DFT results

LaCoSi3 [I4mm]
functional: DFT (r2SCAN)
ρ(300 K): 27.7 μΩ-cm

Hf3CSb [Cmcm]
functional: DFT (r2SCAN)
ρ(300 K): 37.2 μΩ-cm